Computed values

formula & symmetry & method & remark & result & experimental value \\
\hline
Bi$_2$Pd$_4$Sr & P4$_2$/mnm & DFT-r2SCAN & - & interband ε$_2$ at 0.5 eV 64; interband ε$_2$ at 0.75 eV 59; interband ε$_2$ at 1 eV 40; interband ε$_2$ at 1.25 eV 28; interband ε$_2$ at 1.5 eV 27; interband ε$_2$ at 2 eV 15 & - \\
Ru2TaSi & I4/mmm & DFT-r2SCAN & - & elastic tensor component C$_{11}$ 356 GPa; elastic tensor component C$_{12}$ 282 GPa; elastic tensor component C$_{13}$ 204 GPa; elastic tensor component C$_{33}$ 388 GPa; elastic tensor component C$_{44}$ 100 GPa; elastic tensor component C$_{66}$ 191 GPa & - \\
Y2Co3Al14 & P63/mmc & DFT-r2SCAN & - & bare plasma frequency ω$_{pl}$ 2.35 eV; RMS Fermi velocity 3.11 ×10⁵ m/s; product of electrical resistivity ρ and carrier mean free path λ 33.3 ×10⁻¹⁶ Ω m²; lowest free-carrier plasma energy 1.74 eV; max. plasma freq. 3.24 eV; ρλ along the most favorable axis 21.0 ×10⁻¹⁶ Ω m² & - \\
Al$_3$Rh$_2$Y$_2$ & C2/m & DFT-r2SCAN & - & interband ε$_2$ at 0.5 eV 56; interband ε$_2$ at 0.75 eV 50; interband ε$_2$ at 1 eV 37; interband ε$_2$ at 1.25 eV 25; interband ε$_2$ at 1.5 eV 18; interband ε$_2$ at 2 eV 13 & - \\
Co$_3$Rb$_2$S$_4$ & Ibam & DFT-r2SCAN & - & highest spin moment in any atom-centred sphere 2.18 μ_B; ΔE (lowest non-altermagnetic order minus lowest altermagnetic order) -59 meV per magnetic atom & - \\
ScAg$_6$F$_{12}$ & R$\bar{3}$ & DFT-r2SCAN & - & elastic tensor component C$_{11}$ 75.5 GPa; elastic tensor component C$_{12}$ 48.6 GPa; elastic tensor component C$_{13}$ 62.6 GPa; elastic tensor component C$_{33}$ 115 GPa; elastic tensor component C$_{44}$ 15.5 GPa; elastic tensor component C$_{14}$ 0.2 GPa & - \\
CrBaN$_3$ & Cmcm & DFT-r2SCAN & - & magnetization M 0.2 μB per atom & - \\
β-Nb2N & P-31m & DFT-r2SCAN & - & elastic shear modulus 135 GPa; Young's modulus of elasticity 348 GPa; Poisson ratio (ν) 0.29; density 8.21 g/cm^3; B 271 GPa; elastic anisotropy (universal index) 0.22 & Nb2N (hexagonal close-packed, P63/mmc): density = 8.08 g/cm³ (pycnometry) \\
Zn$_3$Cu$_3$Ni$_5$ & P1 & DFT-r2SCAN & metallic, and in good metals electrons carry most of the heat & B/G 2.68; longitudinal elastic wave velocity (v$_l$) 5.37 km s⁻¹; shear wave velocity 2.68 km s⁻¹; average speed of sound 3.01 km s⁻¹; θ$_{Debye}$ 398 K; minimum lattice thermal conductivity 1.2 W m⁻¹ K⁻¹ & - \\
Ca$_6$SiBi$_2$ & P$\bar{6}$2m & r2SCAN+rVV10 & - & shortest Ca–Si bond length 3.09 Å; shortest Ca–Bi bond length 3.20 Å & - \\
Sn$_2$Pd$_8$Zr & C2/m & DFT-r2SCAN & - & Zr 4d projected DOS at the Fermi level (states/eV per Zr atom) 0.71; Pd 4d projected DOS at the Fermi level (states/eV per Pd atom) 0.23; Sn 5s projected DOS at the Fermi level (states/eV per Sn atom) 0.11; Sn 5p projected DOS at the Fermi level (states/eV per Sn atom) 0.46 & - \\
Mn$_2$LaSi$_2$ & I4/mmm & DFT-r2SCAN & - & interband ε$_2$ at 3 eV 14; interband ε$_2$ at 5 eV 10 & - \\